r2SCAN+rVV10 run on K₄ZnAs₂ in R3̄m, rhombohedral finished: shear modulus = 8.1 GPa, Young's modulus = 21.1 GPa, Poisson ratio = 0.30, density = 2.47 g/cm³, hydrostatic bulk modulus = 17.6 GPa, universal anisotropy index = 1.7
r2SCAN meta-GGA run on ZrFe4P12 in Im-3 finished: shear modulus = 135 GPa, Young's modulus = 320 GPa, Poisson ratio = 0.19, density = 4.95 g/cm³, hydrostatic bulk modulus = 171 GPa, universal anisotropy index = 0.02
r2SCAN meta-GGA run on BaRhRuO6 in P312 finished: shear modulus = 35.6 GPa, Young's modulus = 95.0 GPa, Poisson ratio = 0.34, density = 5.44 g/cm³, hydrostatic bulk modulus = 85.3 GPa, universal anisotropy index = 1.5
r2SCAN meta-GGA run on BeGeAs₂ in I4̄2d, tetragonal finished: shear modulus = 58.4 GPa, Young's modulus = 140 GPa, Poisson ratio = 0.20, density = 4.86 g/cm³, hydrostatic bulk modulus = 76.9 GPa, universal anisotropy index = 0.29